Computed values

Calculations on Rb₄OCl₂ (space group I-42d, No. 122) with HSE06 yield a theoretical band gap of 2.97 eV.